Computed values

- cubic Y2O3 (Ia-3, no. 206), F_O–Hf_Y center, charge -2, spin 1, on the Y site with 6 O at a mean 2.28 Å, about C1 symmetry, nucleus: O with 4 Y at 2.21 to 2.32 Å, 2.23 Å from the atom with the most spin: PBEsol on HSE06 geometries isotropic ¹⁷O hyperfine coupling a -5.88 MHz, axial ¹⁷O hyperfine coupling b (A∥ = a + 2b) -1.56 MHz, quadrupole coupling eQVzz/h of ¹⁷O 0.90 MHz, net spin on the atom (in its Voronoi cell) 0.062 electrons
- monoclinic HfO2 (P21/c), Lu on Hf's site next to interstitial Cu, charge -1, spin 1/2, about C1 symmetry, nucleus: O with 1 Cu at 1.96 Å, 2 Hf at 2.07 to 2.11 Å and 1 Lu at 2.22 Å, 1.96 Å from the atom with the most spin: r2SCAN on HSE06 geometries (remark: this charge is never the stable one; in a test radical the isotropic part was over 25% off the all-electron value) isotropic ¹⁷O hyperfine coupling a -32.7 MHz, axial ¹⁷O hyperfine coupling b (A∥ = a + 2b) -12.7 MHz
- monoclinic ZrO2 (P21/c), Al on Zr's site next to a vacancy of O, charge +2, spin 1/2, on the O site with 3 Zr at a mean 2.09 Å, about C1 symmetry, nucleus: O with 3 Zr at 2.07 to 2.16 Å, 2.76 Å from the atom with the most spin: r2SCAN on HSE06 geometries (remark: in a test radical the isotropic part was over 25% off the all-electron value) isotropic ¹⁷O hyperfine coupling a -7.20 MHz, axial ¹⁷O hyperfine coupling b (A∥ = a + 2b) -4.33 MHz
- MgO, Ga_Mg–Ga_Mg center, charge +1, spin 1/2, about C2v symmetry, nucleus: O with 1 Ga at 2.03 Å and 5 Mg at 2.12 to 2.20 Å, 3.67 Å from the atom with the most spin, mean of 2 alike: HSE06 (remark: this charge is never the stable one) isotropic ¹⁷O hyperfine coupling a -9.65 MHz, axial ¹⁷O hyperfine coupling b (A∥ = a + 2b) -0.37 MHz, quadrupole coupling eQVzz/h of ¹⁷O -2.51 MHz, field-gradient asymmetry η 0.02, net spin on the atom (in its Voronoi cell) 0.002 electrons, net s spin on the atom (in its PAW sphere) 0.001 electrons
- hexagonal La2O3 (P-3m1, no. 164), point defect Ti_La, charge +2, spin 1/2, about Cs symmetry, nucleus: O with 4 La at 2.37 to 2.44 Å, 2.96 Å from the atom with the most spin, mean of 2 alike: PBEsol on HSE06 geometries isotropic ¹⁷O hyperfine coupling a -2.20 MHz, axial ¹⁷O hyperfine coupling b (A∥ = a + 2b) -7.15 MHz, quadrupole coupling eQVzz/h of ¹⁷O -1.01 MHz, net spin on the atom (in its Voronoi cell) 0.045 electrons
- alpha-quartz SiO2 (P3221, no. 154), N_O–Zr_Si center, charge +2, spin 1/2, about C1 symmetry, nucleus: O with 2 Si at 1.58 to 1.64 Å, 2.75 Å from the atom with the most spin: HSE06 isotropic ¹⁷O hyperfine coupling a -4.61 MHz, axial ¹⁷O hyperfine coupling b (A∥ = a + 2b) -4.07 MHz, quadrupole coupling eQVzz/h of ¹⁷O -5.39 MHz, field-gradient asymmetry η 0.09, net spin on the atom (in its Voronoi cell) 0.021 electrons, net s spin on the atom (in its PAW sphere) 0.001 electrons
- alpha-Al2O3, F_O–Mg_Al center, charge -1, spin 1/2, about C1 symmetry, nucleus: O with 4 Al at 1.85 to 2.02 Å, 2.02 Å from the atom with the most spin: r2SCAN on HSE06 geometries (remark: this charge is never the stable one; in a test radical the isotropic part was over 25% off the all-electron value) isotropic ¹⁷O hyperfine coupling a -90.7 MHz, axial ¹⁷O hyperfine coupling b (A∥ = a + 2b) -5.38 MHz
- rutile TiO2, point defect Co_Ti, charge +1, spin 1, about C1 symmetry, nucleus: O with 1 Co at 1.81 Å and 2 Ti at 2.21 to 2.23 Å, with the most spin, mean of 2 alike: PBEsol on HSE06 geometries (remark: this charge is never the stable one) isotropic ¹⁷O hyperfine coupling a -9.38 MHz, axial ¹⁷O hyperfine coupling b (A∥ = a + 2b) -32.8 MHz, quadrupole coupling eQVzz/h of ¹⁷O -2.06 MHz, net spin on the atom (in its Voronoi cell) 0.437 electrons
- hafnon (HfSiO4), substitutional vanadium impurity at the Hf site, charge -2, spin 3/2, about C2v symmetry, nucleus: O with 1 Si at 1.60 Å, 1 V at 2.12 Å and 1 Hf at 2.16 Å, 2.12 Å from the atom with the most spin, mean of 2 alike: PBEsol on HSE06 geometries isotropic ¹⁷O hyperfine coupling a 5.04 MHz, axial ¹⁷O hyperfine coupling b (A∥ = a + 2b) 0.08 MHz, net spin on the atom (in its Voronoi cell) 0.034 electrons
- HfZrO4 (Pc, no. 7), La_Zr–V_O center, polar orthorhombic phase, Hf and Zr in alternate (001) planes, charge 0, spin 1/2, on the O site with 1 Hf and 2 Zr at a mean 2.11 Å, about C1 symmetry, nucleus: O with 2 Hf at 2.05 to 2.13 Å and 1 Zr at 2.17 Å, 2.13 Å from the atom with the most spin: r2SCAN on HSE06 geometries (remark: in a test radical the isotropic part was over 25% off the all-electron value) isotropic ¹⁷O hyperfine coupling a -8.69 MHz, axial ¹⁷O hyperfine coupling b (A∥ = a + 2b) -1.95 MHz
- monoclinic Ga2O3, Zn_Ga–V_O center, charge 0, spin 1/2, on the O site with 3 Ga at a mean 1.91 Å and the Ga site with 6 O at a mean 2.00 Å, about C1 symmetry, nucleus: O with 4 Ga at 1.88 to 2.07 Å, 1.88 Å from the atom with the most spin: PBEsol on HSE06 geometries (remark: this charge is never the stable one) isotropic ¹⁷O hyperfine coupling a -37.0 MHz, axial ¹⁷O hyperfine coupling b (A∥ = a + 2b) -5.87 MHz, quadrupole coupling eQVzz/h of ¹⁷O -2.71 MHz, net spin on the atom (in its Voronoi cell) 0.039 electrons
- ZnO, Ag_Zn–Li_Zn center, charge -1, spin 1/2, about Cs symmetry, nucleus: O with 1 Li at 1.92 Å and 3 Zn at 1.93 Å, 4.6 Å from the atom with the most spin: HSE06 isotropic ¹⁷O hyperfine coupling a -1.55 MHz, axial ¹⁷O hyperfine coupling b (A∥ = a + 2b) -1.43 MHz, quadrupole coupling eQVzz/h of ¹⁷O 3.09 MHz, field-gradient asymmetry η 0.05, net spin on the atom (in its Voronoi cell) 0.007 electrons, net p spin on the atom (in its PAW sphere) 0.007 electrons
- sinoite (Si2N2O), F_O–P_Si center, charge +1, spin 1/2, about C1 symmetry, nucleus: O with 2 Si at 1.61 to 1.63 Å, 2.98 Å from the atom with the most spin: DD-PBE0 on HSE06 geometries isotropic ¹⁷O hyperfine coupling a -4.62 MHz, axial ¹⁷O hyperfine coupling b (A∥ = a + 2b) -2.60 MHz, quadrupole coupling eQVzz/h of ¹⁷O -5.24 MHz, net spin on the atom (in its Voronoi cell) 0.027 electrons
- rutile SnO2 (P42/mnm, no. 136), N_O–Sb_Sn center, charge +1, spin 1/2, about Cs symmetry, nucleus: O with 1 Sb at 2.00 Å and 2 Sn at 2.12 Å, 2.85 Å from the atom with the most spin, mean of 2 alike: DD-PBE0 on HSE06 geometries isotropic ¹⁷O hyperfine coupling a -3.07 MHz, axial ¹⁷O hyperfine coupling b (A∥ = a + 2b) -3.37 MHz, quadrupole coupling eQVzz/h of ¹⁷O 6.89 MHz, net spin on the atom (in its Voronoi cell) 0.017 electrons
- bixbyite In2O3 (Ia-3), Ga on In's site next to Mo on In's site, charge +1, spin 1, on the In site with 6 O at a mean 2.18 Å and the In site with 6 O at a mean 2.19 Å, about C1 symmetry, nucleus: O with 1 Mo at 2.00 Å, 1 Ga at 2.24 Å and 2 In at 2.24 to 2.27 Å, 2.0 Å from the atom with the most spin: r2SCAN on HSE06 geometries (remark: in a test radical the isotropic part was over 25% off the all-electron value) isotropic ¹⁷O hyperfine coupling a -1.47 MHz, axial ¹⁷O hyperfine coupling b (A∥ = a + 2b) -3.02 MHz
- quartz-type GeO2, H_i–H_i center, charge +1, spin 1/2, about C1 symmetry, nucleus: O with 2 Ge at 1.73 to 1.74 Å, 1.74 Å from the atom with the most spin: DD-PBE0 on HSE06 geometries (remark: this charge is never the stable one) isotropic ¹⁷O hyperfine coupling a -113 MHz, axial ¹⁷O hyperfine coupling b (A∥ = a + 2b) -7.64 MHz, quadrupole coupling eQVzz/h of ¹⁷O -8.40 MHz, net spin on the atom (in its Voronoi cell) 0.051 electrons